DFT results

C6H4Br2S (P21/c) by LDA (remark: doubtful) → electron effective mass 5.49 m0
Ba2Sc2O5 (#123) by MACE-MPA-0 (machine-learned potential) → volume 16.2 Å3/atom
ZnO (R3m) by r²SCAN → directionally averaged hole effective mass (harmonic mean) 0.567 m0 [measured: ZnO (wurtzite, P63mc): hole mass 0.59 m_e]
MgAg2ZrSe4 (#82), +3.6% biaxial strain in the (001) plane, other dimensions held by M06-SX → theoretical energy gap 2.85 eV
C10F4N4S4 (#14), on the lattice of C10H4N4S4 by HSE06+D3(BJ) → electron effective mass 2.35 m0
Cs2TlCl5 (#107) by r²SCAN → directionally averaged hole effective mass (harmonic mean) 2.295 m0
Au2Ag2Ga (#15) by SevenNet-l3i5 (machine-learned potential) (remark: without LO-TO splitting) → highest optical phonon frequency at Γ 160 1/cm
C20H16 (P-1), at 4.5 GPa by rVV10 (remark: doubtful: the cell isn't fully relaxed) → directionally averaged hole effective mass (harmonic mean) 2.131 m0
TaTiNb4Ge4 (P4/m) by r²SCAN → unit cell dimension a 6.805 angstrom, lattice parameter c 3.564 angstrom, crystallographic density Dx 8.963 g cm⁻³, nearest-neighbor distance averaged over all atoms 2.597 angstrom, shortest bond length from Ti to its first coordination sphere 2.623 angstrom, first-shell Ti bond distance (max.) 2.623 angstrom
Sc2Pd4ZnIn (#12), R-3m order by PET-OMAD-S (machine-learned potential) → volume 16.2 Å3/atom
FeSeO (#14) by HSE06 → unit cell dimension a 5.334 angstrom, b 5.237 angstrom, lattice parameter c 5.351 angstrom, crystallographic density Dx 6.894 g cm⁻³, nearest-neighbor distance averaged over all atoms 1.909 angstrom, angle β between the conventional lattice vectors a and c 103.6 °
C2H9N4O4As (#9) by r2SCAN+D3(BJ) → heat of formation -0.63 eV atom⁻¹
Fe9Al2Zn (P-3m1) by LDA (VWN) → magnetic moment 1.64 Bohr magnetons per atom
Hf3Zr2N4 (#12), -1.2% biaxial strain in the (001) plane by PBEsol → volume 12.6 Å3/atom
NbW2MoS8 (#156), -2.4% uniaxial strain along [1-100] by r2SCAN+rVV10 → average lateral strain 0.516 %
Ru2RhNi2Ga5 (#166), +0.5% uniaxial strain along [0001] by r²SCAN → volume 13.0 Å3/atom